First-principles data

Within RPBE//rev-vdW-DF2, the reaction cyclo[CH2CH2CH2CH2CH2CH]* → cyclo[CH2CH2CH2CH2CHCH]* + H* on Ru(10-11) is found to have an activation barrier from the adsorbed reactant of 0.21 eV.

Within optB88-vdW//rev-vdW-DF2, Mo(CH2CCH2)* → Mo* + CH2CCH2* on the Mo(321) surface (remark: the same calculation in rev-vdW-DF2 missed its lab check) is found to have an activation barrier from the adsorbed reactant of 0.76 eV.